{"formula": "NiAs-type ScTe", "xc": "the Boltzmann equation for a metal (r²SCAN, scaled by Ziman's formula, with PBEsol's spin-orbit correction)", "phonon-limited resistivity at 77 K from the Ziman formula (r2SCAN, including any spin-orbit correction) [μΩ-cm]": 7.18}
{"formula": "Hf2SnC MAX phase", "sg": "P63/mmc", "xc": "the Boltzmann equation for a metal (r²SCAN, scaled by Ziman's formula, with PBEsol's spin-orbit correction)", "phonon-limited resistivity at 77 K from the Ziman formula (r2SCAN, including any spin-orbit correction) [μΩ-cm]": 2.79}
{"formula": "Au1 Bi1 Li1", "sg": "F-43m", "xc": "the Boltzmann equation for a metal (r²SCAN, scaled by Ziman's formula, with PBEsol's spin-orbit correction)", "phonon-limited resistivity at 77 K from the Ziman formula (r2SCAN, including any spin-orbit correction) [μΩ-cm]": 4.45}
{"formula": "CsCl-type MgTl", "xc": "the Boltzmann equation for a metal (r²SCAN, scaled by Ziman's formula, with PBEsol's spin-orbit correction)", "phonon-limited resistivity at 77 K from the Ziman formula (r2SCAN, including any spin-orbit correction) [μΩ-cm]": 2.78}
{"formula": "N2 Sn1 Ti3", "sg": "P63/mmc", "xc": "the Boltzmann equation for a metal (r²SCAN, scaled by Ziman's formula, with PBEsol's spin-orbit correction)", "phonon-limited resistivity at 77 K from the Ziman formula (r2SCAN, including any spin-orbit correction) [μΩ-cm]": 5.34}
{"formula": "W2Si", "sg": "I4/mcm", "xc": "the Boltzmann equation for a metal (r²SCAN, scaled by Ziman's formula, with PBEsol's spin-orbit correction)", "phonon-limited resistivity at 77 K from the Ziman formula (r2SCAN, including any spin-orbit correction) [μΩ-cm]": 3.99}
{"formula": "Ta2AlC MAX phase", "xc": "the Boltzmann equation for a metal (r²SCAN, scaled by Ziman's formula, with PBEsol's spin-orbit correction)", "phonon-limited resistivity at 77 K from the Ziman formula (r2SCAN, including any spin-orbit correction) [μΩ-cm]": 2.11}
{"formula": "Sn1 Te1 Zr1", "sg": "P4/nmm", "xc": "the Boltzmann equation for a metal (r²SCAN, scaled by Ziman's formula, with PBEsol's spin-orbit correction)", "phonon-limited resistivity at 77 K from the Ziman formula (r2SCAN, including any spin-orbit correction) [μΩ-cm]": 6.11}